Computed values

A 2D form of ordered Hf0.5Zr0.5S1.25Te0.75 [Pm, #6] (2 layers) was studied in rev-vdW-DF2 (remark: doubtful), where its work function equals 5.20 eV.
Within r2SCAN+rVV10, a sheet of Ti2SiAsTe2 (remark: doubtful) is found to have a work function of 4.86 eV.
Within r²SCAN, the (110) ordered Ta0.5Nb0.5W surface [P4/mmm, #123] (4.5 Å film) is found to have a work function of 4.62 eV.
Within r²SCAN, the (100) surface of Mn2Ga5 [P4/mbm] (4.3 Å film) is found to have a work function of 4.22 eV.
the (110) La5AgZn4 surface [P4/mmm, #123] (5.3 Å film) was studied in r²SCAN (remark: doubtful: the cells may differ in a second way, such as a distortion that only some of them made, so their differences needn't come from the stated change), where its work function equals 2.77 eV.
The (10-10) surface of ScAgSn [P63mc] (15.8 Å film) was studied in LDA, where its work function equals 4.79 eV.
the (101) Ir3Si surface [I4/mcm, #140] (8.7 Å film) was studied in HSE06, where its work function equals 5.14 eV.
Within HSE06, the (010) Ru3CuAl6 surface [Amm2, #38] (8.7 Å film) is found to have a work function of 4.68 eV.
Within HSE06, the (010) surface of Sr4Ag [Fdd2] (7.5 Å film) is found to have a work function of 2.56 eV.
Within HSE06, the (10-11) CaPt6B2 surface [P6/mmm, #191] (7.2 Å film) is found to have a work function of 4.97 eV.
the (010) Nb4W3 surface [Cm, #8] (8.0 Å film) was studied in HSE06, where its work function equals 3.81 eV.
the (100) MgPt5Pd2 surface [I4/mmm, #139] (7.8 Å film) was studied in r²SCAN, where its work function equals 5.05 eV.
Within GGA-PBEsol, the (110) InSn surface [I4_1/amd, #141] (5.1 Å film) is found to have a work function of 4.17 eV.
the (010) Ti3AuAl2 surface [Cmmm, #65] (11.7 Å film) was studied in r²SCAN, where its work function equals 4.14 eV.
Within r²SCAN, the (110) NbCu2Zn3 surface [P4/mmm, #123] (4.0 Å film) is found to have a work function of 4.36 eV.
the (100) Pd5Sn surface [C2/m, #12] (12.4 Å film) was studied in HSE06, where its work function equals 4.64 eV.
Within GGA-PBEsol, the (110) Zr3Se surface [I-4, #82] (7.8 Å film) is found to have a work function of 3.33 eV.
Within r²SCAN, the (100) MgCu5 surface [C2/m, #12] (7.8 Å film) is found to have a work function of 4.51 eV.
Within r2SCAN+rVV10, the (11-20) ScZrPSe surface [R3m, #160] (9.2 Å film) is found to have a work function of 3.51 eV.
the (11-20) ZrNb3CN3 surface [P3m1, #156] (6.1 Å film) was studied in MS-B86bl, where its work function equals 3.65 eV.
Within LDA, a (110)-oriented film of MnCoPtGa (about 8 Å thick) is found to have a work function of 4.92 eV.
the (110) Ti4TaRu5 surface [P4/mmm, #123] (8.7 Å film) was studied in AM05, where its work function equals 4.12 eV.
the (11-20) YNiAl4Ge2 surface [R-3m, #166] (10.2 Å film) was studied in BEEF-vdW, where its work function equals 4.29 eV.
the (001) CeTiGe surface [I4/mmm, #139] (7.9 Å film) was studied in GGA-PBEsol, where its work function equals 2.45 eV.